compound, system, functional, remark, result
[HfCl(OH)3(H2O)2] in aqueous solution, "octahedral coordination, spin singlet", ωB97M-V/SMD//B3LYP-D4 with 12 explicit outer waters, -, total intrinsic atomic orbital charge on the outer waters 0.15 e
CI3 + F channel of gas-phase CFI3 dissociation, -, CCSD(T)//ωB97X-D3(BJ), not checked against measurements, bond dissociation energy at 0 K 4.16 eV
monoclinic ZrO2 of space group P21/c doped with Sc at a 12.5% cation-site fraction and F at a 6.25% anion-site fraction, "σ = 0, single SQS configuration, Zr28Sc4O60F4", r2SCAN meta-GGA, not checked against measurements, energy relative to the polar Pca21 phase -47.8 meV per formula unit
gas-phase reaction BiMe2(nPr) → BiMe2 + nPr, -, PBE0-D3(BJ), -, Bi-C distance to the leaving ligand in the reactant 2.260 Å; total Wiberg-Mayer bond order to the leaving ligand 0.93; relaxed force constant of the bond that breaks 176 N/m; Bader charge on the leaving ligand in the reactant -0.29 e; electronic dissociation energy to unrelaxed fragments 246 kJ/mol